Computed values

tetragonal BiGaPt$_{2}$Zr$_{2}$ (I$\bar{4}$2d) was studied in r2SCAN+D3(BJ)-ATM, where its electron effective mass m* equals 0.84 m_0.